trigonal LiMnPO$_4$·3H$_2$O in P31c was studied in r2SCAN+U+rVV10, where its volumetric mass density equals 2.75 g/cm^3 and its E$_{hull}$ (compound itself excluded from the hull) equals 42 meV/atom.

Within GGA-PBE, tetragonal Cs$_2$CuAlCl$_6$ in I$\bar{4}$2m is found to have a volumetric mass density of 2.43 g/cm^3, an E$_{hull}$ (compound itself excluded from the hull) of 33 meV/atom and an energy of cohesion of 3.28 eV/atom.

Within r²SCAN, tetragonal NbMn$_2$Co$_4$Al in P4/mmm is found to have a volumetric mass density of 7.82 g/cm^3, an energy of cohesion of 4.72 eV/atom and a DOS(E$_F$) of 0.247 per eV per atom.

Within r²SCAN, cubic Ca$_3$Pb in Pm$\bar{3}$m is found to have a volumetric mass density of 4.25 g/cm^3, an E$_{hull}$ (compound itself excluded from the hull) of 53 meV/atom, an energy of cohesion of 2.75 eV/atom and a DOS(E$_F$) of 0.07 per eV per atom.

orthorhombic Ti$_3$PO$_2$ in Cmcm was studied in GGA-PBE, where its volumetric mass density equals 4.82 g/cm^3, its E$_{hull}$ (compound itself excluded from the hull) equals 135 meV/atom, its energy of cohesion equals 6.25 eV/atom and its DOS(E$_F$) equals 0.65 per eV per atom.

Within GGA-PBE, vacancy-ordered double perovskite Cs$_2$MoCl$_6$ in Fm$\bar{3}$m is found to have a volumetric mass density of 3.21 g/cm^3, an E$_{hull}$ (compound itself excluded from the hull) of -53 meV/atom, an energy of cohesion of 3.32 eV/atom and a DOS(E$_F$) of 1.20 per eV per atom.

monoclinic Rb$_2$NaBa$_2$BiI$_4$ in P2/m was studied in r²SCAN, where its volumetric mass density equals 4.07 g/cm^3 and its energy of cohesion equals 2.99 eV/atom.

hexagonal Sc$_9$Be$_4$Si$_8$Te$_3$ in P$\bar{6}$2m was studied in r²SCAN, where its volumetric mass density equals 4.07 g/cm^3, its energy of cohesion equals 4.80 eV/atom and its DOS(E$_F$) equals 0.477 per eV per atom.

orthorhombic LiFe$_2$F$_6$ in I2$_1$2$_1$2$_1$ was studied in r2SCAN+U, where its volumetric mass density equals 2.81 g/cm^3 and its E$_{hull}$ (compound itself excluded from the hull) equals 118 meV/atom.

Within r2SCAN+U, monoclinic AgCrF$_3$ in C2/c is found to have a volumetric mass density of 5.36 g/cm^3 and an E$_{hull}$ (compound itself excluded from the hull) of 357 meV/atom.

cubic Fe$_2$SiS$_4$ in Fd$\bar{3}$m was studied in GGA-PBE, where its volumetric mass density equals 4.13 g/cm^3, its E$_{hull}$ (compound itself excluded from the hull) equals 239 meV/atom, its energy of cohesion equals 4.15 eV/atom and its DOS(E$_F$) equals 0.27 per eV per atom.

Within GGA-PBE, cubic NaTl$_2$CrF$_6$ in Fm$\bar{3}$m is found to have a volumetric mass density of 6.25 g/cm^3, an E$_{hull}$ (compound itself excluded from the hull) of -35 meV/atom and an energy of cohesion of 4.02 eV/atom.

tetragonal CsTl$_3$Te$_4$ in P4/mcc (no spin) was studied in r2SCAN+rVV10, where its volumetric mass density equals 7.27 g/cm^3 and its energy of cohesion equals 2.71 eV/atom.

Within r²SCAN, Ar2LuInF6 in Fm-3m is found to have a volumetric mass density of 5.18 g/cm^3, an E$_{hull}$ (compound itself excluded from the hull) of 86 meV/atom and an energy of cohesion of 4.00 eV/atom.

tetragonal SrPdSi$_3$ in I4mm was studied in r²SCAN, where its volumetric mass density equals 4.97 g/cm^3, its energy of cohesion equals 4.51 eV/atom and its DOS(E$_F$) equals 0.314 per eV per atom.

rhombohedral HoO(OH) in R3m was studied in r²SCAN, where its volumetric mass density equals 6.54 g/cm^3 and its E$_{hull}$ (compound itself excluded from the hull) equals 90 meV/atom.